Calculated properties

Mg2VCl6 (space group C2/m) / r²SCAN+U+rVV10 (remark: without scattering by spins) / a-axis lattice thermal conductivity κ_lat at 300 K (r2SCAN+U, phonon BTE): 4.84 W m⁻¹ K⁻¹ / b-axis κL at 300 K from the phonon BTE with r2SCAN+U: 11.20 W m⁻¹ K⁻¹ / lattice thermal conductivity along the c axis at 300 K (BTE, r2SCAN+U): 3.95 W m⁻¹ K⁻¹ / average lattice thermal conductivity of the isotopically pure crystal at 300 K (BTE, r2SCAN+U): 7.39 W m⁻¹ K⁻¹ / lattice thermal conductivity along the most conductive direction at 300 K (dispersion-corrected r2SCAN+U): 11.2 W m⁻¹ K⁻¹
TiCr2Po4 (space group No. 12) / r²SCAN / mass density: 8.40 g/cc / crystal binding energy relative to isolated atoms: 3.22 eV atom⁻¹ / total density of states (TDOS) at EF: 0.28 per eV per atom
YMg30NiO32 (space group No. 123) / r²SCAN+U / MFP above which phonons contribute half of κL at 300 K from the Boltzmann transport equation with r²SCAN+U: 339.5 nm / 4-phonon to total scattering rate ratio τ_4ph⁻¹/τ_tot⁻¹ for heat-carrying modes (phonon BTE, r2SCAN+U, 300 K): 3.4 %
ordered AgIn0.5Ga0.5TeSe (space group No. 5) / r²SCAN+rVV10 / mass density: 5.86 g/cc / energy above the lowest-energy combination of other phases: 24 meV per atom / crystal binding energy relative to isolated atoms: 3.20 eV atom⁻¹
Y4Pd2InGe4(201) surface (space group No. 12) / r²SCAN / WF: 3.1 eV
ZrMo2O8 (space group C2/c) / r²SCAN+rVV10 / formation energy from the elements: -2.6 eV atom⁻¹
RaGa4O7 (space group No. 62) / r²SCAN / cutoff MFP giving half of the total lattice thermal conductivity at 300 K by the BTE with the r2SCAN meta-GGA: 4.2 nm / four-phonon scattering fraction for heat-carrying modes at 300 K from the Boltzmann transport equation with r2SCAN: 13.0 %
RaTa8O14 (space group Pbam) / phonons at Γ and the response to a field (r²SCAN) / AMSET input static dielectric constant ε0: 24.4 / effective polar phonon energy: 57 meV